DFT results

a-Al₂O₃ (7.2 OH/nm²), surface Al atom (bonded to 5 O, and to O of the adsorbate; 1.9 Å below the adsorbate-free surface's top heavy atom) beside intact adsorbed tBuOH, coverage 0.90 per nm²
functional: PBEsol ΔSCF on r2SCAN+rVV10 geometries
remark: one small patch, and a learned potential made the glass; the surface is metastable, as it has a lower form
Al 2p3/2 relative binding energy (substrate line set to zero): 0.75 eV